{"compound": "Hf2Pd9Al", "space_group": "P4/mmm", "method": "r2SCAN meta-GGA", "density of states at the Fermi level [per eV per atom]": 0.22}
{"compound": "VRhPt2", "space_group": "Ama2", "method": "r2SCAN meta-GGA", "net magnetization [T]": 0.033, "degree of spin polarisation at the Fermi energy [%]": 50}